DFT results

CaCs2GeCl6 (space group Fm-3m) by r²SCAN+rVV10 → VB1–VB2 splitting 1.24 eV